Computed values

Within r2SCAN meta-GGA, Tl on Si's site at the perfect screw dislocation in Si [Fd-3m] (Burgers vector 1/2⟨110⟩, line along ⟨110⟩, core structure: glide set, reconstructed with a double period, one defect per 15.4 Å of line) is found to have a nearest-neighbour distance of Tl in the bulk, charge state -1 of 2.53 angstrom and a Lowdin charge of Tl, bulk defect in charge state -1 of -0.22 e.